Computed values

Task: estimate the HSE06 result for neighboring La–vacancy pair in HfO2 (4-fold vacancy site, Δμ(O) = −2.4 eV) (remark: Fermi level 2 eV below the conduction edge).
Answer: formation energy (E_form) 4.33 eV

Q: What does VASP (PBEsol, Makov-Payne) give for Y2O3 with 4-fold coordinated oxygen next to niobium and gallium for Δμ(O) = −3 eV (remark: Fermi level 2 eV below the conduction edge)?
A: The formation energy (E_form) is 0.0620 eV.